Q: What does TM give for the (100) surface of YHfSb [P4/nmm] (8.5 Å film)?
A: The work function is 3.79 eV.

Task: estimate the DFT-LDA result for neutral interstitial oxygen (O_i) in Sn2Pd6Sc [P-62m] (27-atom host supercell).
Answer: density of states within about 0.4 eV of the Fermi level 0.352 states/eV per atom

Q: What does DFT (r2SCAN) give for NiPd2Pt2Co3 [P-4m2]?
A: The density of states within about 0.4 eV of the Fermi level is 0.874 states/eV per atom, the spin polarisation near the Fermi level is -67.93 % and the largest spin moment on one atom is 2.229 μB.

Task: estimate the DFT (r2SCAN) result for a nickel-for-palladium substitution (Ni_Pd) (next to 3 Ir and 9 Pd) in Pd3Ir2 [R-3m] (1-in-21 replacement).
Answer: lattice constant a 2.738 Å, lattice constant c 33.44 Å, mean distance from the doped site to its 12 nearest neighbours 2.714 Å and change in volume per atom -0.711 %

Task: estimate the DFT (r2SCAN) result for the (010) facet of Zr3B4 [Immm] (film thickness 8.8 Å).
Answer: surface energy 3.17 J/m2

Q: What does DFT (r2SCAN) give for Sc2GeS [R-3m]?
A: The lattice constant a is 3.780 Å, the lattice constant c is 18.88 Å, the density is 4.148 g/cm³, the mean distance to the nearest neighbour is 2.690 Å and the shortest distance between two atoms is 2.689 Å.

Q: What does OFR2 give for Cu3Ag2 [Fmmm]?
A: The density of states within about 0.4 eV of the Fermi level is 0.280 states/eV per atom.

Task: estimate the MACE-MPA-0 (machine-learned potential) result for the (100) facet of VRb2Cl4Br2 [I4/mmm] (film thickness 10.6 Å).
Answer: surface energy 0.06 J/m2

Task: estimate the DFT (PBEsol) result for a bismuth-for-antimony substitution (Bi_Sb) in Zr5Sb3Se [P63/mcm] (1-in-12 replacement).
Answer: density of states within about 0.4 eV of the Fermi level 0.581 states/eV per atom

Task: estimate the hybrid DFT (HSE06) result for a rhenium-for-gallium substitution (Re_Ga) in corundum-type gallium(III) oxide (1-in-16 replacement) (remark: doubtful: differences from other cells or methods may come from unequal k-meshes, smearings or other settings).
Answer: largest spin moment on one atom 1.810 μB

Task: estimate the DFT (PBEsol) result for the (11-20) facet of Na5HCl4 [R-3m] (film thickness 5.8 Å).
Answer: surface energy 0.36 J/m2

Q: What does DFT (r2SCAN) give for CrHfCN [Cm]?
A: The lattice constant a is 5.435 Å, the lattice constant b is 3.162 Å and the lattice constant c is 5.284 Å.